Simulation summary

formula, space group, case, method, remark, result
RuCu4Au4, I4/mmm, -, SevenNet-l3i5 (machine-learned potential), doubtful: it relaxed to a cell whose proportions differ from the given one's by over 8%, Hill-averaged shear modulus G_H 22.93 GPa; isotropic Young's modulus in the Voigt–Reuss–Hill (VRH) scheme 65.22 GPa; stiffness matrix element C11 176.8 GPa; stiffness matrix element C12 127.5 GPa; stiffness matrix element C13 129.8 GPa; stiffness matrix element C33 143.5 GPa
BaAgBi, P6_3/mmc, -, MACE-MPA-0 (machine-learned potential), -, Hill-averaged shear modulus G_H 19.58 GPa; isotropic Young's modulus in the Voigt–Reuss–Hill (VRH) scheme 48.03 GPa; stiffness matrix element C11 68.80 GPa; stiffness matrix element C12 23.88 GPa; stiffness matrix element C13 15.40 GPa; stiffness matrix element C33 34.65 GPa
BaSrSn2Se4, P2/m, -, PET-MAD-S 1.6 (machine-learned potential), -, Hill-averaged shear modulus G_H 26.62 GPa; isotropic Young's modulus in the Voigt–Reuss–Hill (VRH) scheme 66.65 GPa; VRH Poisson's ratio 0.252; isotropic aggregate V_P 3.912 km s⁻¹; polycrystalline shear wave velocity 2.253 km s⁻¹; θ_D from elastic constants 237.6 K
YCl3, P63/m, -, DFT-PBEsol, -, Hill-averaged shear modulus G_H 20.80 GPa; isotropic Young's modulus in the Voigt–Reuss–Hill (VRH) scheme 53.04 GPa; stiffness matrix element C11 52.98 GPa; stiffness matrix element C12 18.51 GPa; stiffness matrix element C13 42.20 GPa
YSc4N5, I4/m, -, DFT (r2SCAN), -, Hill-averaged shear modulus G_H 153.8 GPa; isotropic Young's modulus in the Voigt–Reuss–Hill (VRH) scheme 367.0 GPa; stiffness matrix element C11 400.0 GPa; stiffness matrix element C12 98.05 GPa; stiffness matrix element C13 102.9 GPa
Ti5Mo6Cu, Immm, -, EAM (force field), -, Hill-averaged shear modulus G_H 84.90 GPa; isotropic Young's modulus in the Voigt–Reuss–Hill (VRH) scheme 218.7 GPa; VRH Poisson's ratio 0.288; isotropic aggregate V_P 6.136 km s⁻¹; polycrystalline shear wave velocity 3.347 km s⁻¹; θ_D from elastic constants 440.7 K
Mg2HgS2Te, Imm2, using the Cd2HgS2Te cell parameters, DFT-PBEsol, -, Hill-averaged shear modulus G_H 16.34 GPa; isotropic Young's modulus in the Voigt–Reuss–Hill (VRH) scheme 42.96 GPa; VRH Poisson's ratio 0.314; isotropic aggregate V_P 3.712 km s⁻¹; polycrystalline shear wave velocity 1.931 km s⁻¹
MnAl2Ge, P6_3/mmc, -, MACE-MPA-0 (machine-learned potential), -, Hill-averaged shear modulus G_H 27.22 GPa; isotropic Young's modulus in the Voigt–Reuss–Hill (VRH) scheme 75.83 GPa; stiffness matrix element C11 161.9 GPa; stiffness matrix element C12 152.3 GPa; stiffness matrix element C13 46.53 GPa; stiffness matrix element C33 246.8 GPa
Rb3K2AgSb2, R-3m, -, PET-OMAD-S (machine-learned potential), -, Hill-averaged shear modulus G_H 7.40 GPa; isotropic Young's modulus in the Voigt–Reuss–Hill (VRH) scheme 19.05 GPa; stiffness matrix element C11 29.50 GPa; stiffness matrix element C12 10.98 GPa; stiffness matrix element C13 3.90 GPa; stiffness matrix element C33 37.02 GPa
Ti2MoCo6Ni3, R3m, -, SevenNet-l3i5 (machine-learned potential), -, Hill-averaged shear modulus G_H 59.10 GPa; isotropic Young's modulus in the Voigt–Reuss–Hill (VRH) scheme 160.8 GPa; stiffness matrix element C11 272.3 GPa; stiffness matrix element C12 158.0 GPa; stiffness matrix element C13 136.2 GPa; stiffness matrix element C33 318.2 GPa
In5GaP3Sb3, P3m1, -, DFT (r2SCAN), -, Hill-averaged shear modulus G_H 27.86 GPa; isotropic Young's modulus in the Voigt–Reuss–Hill (VRH) scheme 71.47 GPa; stiffness matrix element C11 95.81 GPa; stiffness matrix element C12 36.58 GPa; stiffness matrix element C13 29.59 GPa; stiffness matrix element C33 110.3 GPa
HfTi2PdNi3P4, Pm, -, MACE-MPA-0 (machine-learned potential), -, Hill-averaged shear modulus G_H 64.11 GPa; isotropic Young's modulus in the Voigt–Reuss–Hill (VRH) scheme 166.7 GPa; VRH Poisson's ratio 0.300; isotropic aggregate V_P 5.611 km s⁻¹; polycrystalline shear wave velocity 2.999 km s⁻¹; θ_D from elastic constants 409.8 K
Sr3PbO4, Pm-3m, on the lattice of Sr3CaO4, PBEsol+U, -, Hill-averaged shear modulus G_H 59.51 GPa; isotropic Young's modulus in the Voigt–Reuss–Hill (VRH) scheme 153.3 GPa; stiffness matrix element C11 236.7 GPa; stiffness matrix element C12 62.47 GPa; stiffness matrix element C44 45.93 GPa
Mn2FeIr2CoGa2, P-4m2, -, MACE-MPA-0 (machine-learned potential), -, Hill-averaged shear modulus G_H 75.07 GPa; isotropic Young's modulus in the Voigt–Reuss–Hill (VRH) scheme 198.6 GPa; stiffness matrix element C11 323.0 GPa; stiffness matrix element C12 73.16 GPa; stiffness matrix element C13 165.0 GPa; stiffness matrix element C33 230.0 GPa
Nb3RuMo4, P4/mmm, -, MACE-MPA-0 (machine-learned potential), -, Hill-averaged shear modulus G_H 67.06 GPa; isotropic Young's modulus in the Voigt–Reuss–Hill (VRH) scheme 185.7 GPa; stiffness matrix element C11 395.5 GPa; stiffness matrix element C12 204.1 GPa; stiffness matrix element C13 194.9 GPa; stiffness matrix element C33 437.8 GPa
CoRu8, I4/mmm, -, MACE-MPA-0 (machine-learned potential), -, Hill-averaged shear modulus G_H 194.3 GPa; isotropic Young's modulus in the Voigt–Reuss–Hill (VRH) scheme 479.7 GPa; stiffness matrix element C11 586.6 GPa; stiffness matrix element C12 108.2 GPa; stiffness matrix element C13 209.2 GPa; stiffness matrix element C33 481.9 GPa
Cs2RbCd12As9, Cmmm, -, PET-MAD-S 1.6 (machine-learned potential), -, Hill-averaged shear modulus G_H 15.69 GPa; isotropic Young's modulus in the Voigt–Reuss–Hill (VRH) scheme 40.00 GPa; VRH Poisson's ratio 0.275; isotropic aggregate V_P 2.921 km s⁻¹; polycrystalline shear wave velocity 1.627 km s⁻¹; θ_D from elastic constants 178.2 K
Ca2MgAu2, Immm, -, PET-OMat-S (machine-learned potential), -, Hill-averaged shear modulus G_H 21.50 GPa; isotropic Young's modulus in the Voigt–Reuss–Hill (VRH) scheme 56.43 GPa; VRH Poisson's ratio 0.312; isotropic aggregate V_P 3.448 km s⁻¹; polycrystalline shear wave velocity 1.801 km s⁻¹; θ_D from elastic constants 205.2 K
Hf2Ti2Cr3N7, R3m, -, MACE-MPA-0 (machine-learned potential), -, Hill-averaged shear modulus G_H 102.7 GPa; isotropic Young's modulus in the Voigt–Reuss–Hill (VRH) scheme 268.6 GPa; stiffness matrix element C11 366.5 GPa; stiffness matrix element C12 161.4 GPa; stiffness matrix element C13 164.2 GPa; stiffness matrix element C33 382.8 GPa
La4PdPS2, P2/m, -, PET-OMat-S (machine-learned potential), -, Hill-averaged shear modulus G_H 26.49 GPa; isotropic Young's modulus in the Voigt–Reuss–Hill (VRH) scheme 70.74 GPa; VRH Poisson's ratio 0.335; isotropic aggregate V_P 4.267 km s⁻¹; polycrystalline shear wave velocity 2.124 km s⁻¹; θ_D from elastic constants 237.2 K
In3PAs2, P-3m1, -, PET-OMat-S (machine-learned potential), -, Hill-averaged shear modulus G_H 17.68 GPa; isotropic Young's modulus in the Voigt–Reuss–Hill (VRH) scheme 48.06 GPa; stiffness matrix element C11 76.67 GPa; stiffness matrix element C12 46.96 GPa; stiffness matrix element C13 47.11 GPa; stiffness matrix element C33 76.51 GPa
ZrTaFe3Co, R3m, -, PET-OMat-S (machine-learned potential), -, Hill-averaged shear modulus G_H 64.14 GPa; isotropic Young's modulus in the Voigt–Reuss–Hill (VRH) scheme 165.3 GPa; stiffness matrix element C11 223.8 GPa; stiffness matrix element C12 78.45 GPa; stiffness matrix element C13 83.91 GPa; stiffness matrix element C33 233.1 GPa
MgAu5Ag2, I4/mmm, -, PET-OMAD-S (machine-learned potential), -, Hill-averaged shear modulus G_H 36.75 GPa; isotropic Young's modulus in the Voigt–Reuss–Hill (VRH) scheme 100.7 GPa; stiffness matrix element C11 166.4 GPa; stiffness matrix element C12 110.0 GPa; stiffness matrix element C13 110.8 GPa; stiffness matrix element C33 165.7 GPa
KNbS2, P-6m2, -, PET-OMat-S (machine-learned potential), -, Hill-averaged shear modulus G_H 38.38 GPa; isotropic Young's modulus in the Voigt–Reuss–Hill (VRH) scheme 98.06 GPa; stiffness matrix element C11 123.4 GPa; stiffness matrix element C12 61.00 GPa; stiffness matrix element C13 34.61 GPa; stiffness matrix element C33 154.1 GPa